Calculated properties

At the DFT-r2SCAN level, Ra2LaBiO6 (R3) shows a magnetization M of 0.00 μ_B/atom. At the DFT-r2SCAN level, sodium palladium hydride (NaPd2H2) (P-3m1) shows a magnetization M of 0.00 μ_B/atom. According to r²SCAN+rVV10, B2 Cr1 F2 O3 (Cm) has a magnetization M of 0.00 μ_B/atom. According to DFT-PBE, DyPtSi (P63/mmc) (remark: 4f moments left out) has a magnetization M of 0.00 μ_B/atom. At the DFT-r2SCAN level, Ga2 Ge2 Mg1 Ru2 Zn1 (Pmn2_1) shows a magnetization M of 0.00 μ_B/atom. According to DFT-r2SCAN, the Li-Cu-Ga compound LiCu2Ga (P6_3/mmc) has a magnetization M of 0.00 μ_B/atom. According to r²SCAN+rVV10, nickel gallium telluride (Ni5Ga2Te4) (P-3m1) has a magnetization M of 0.00 μ_B/atom. At the DFT-PBE level, Lu3BiPd2N3 (P4/mmm) shows a magnetization M of 0.00 μ_B/atom.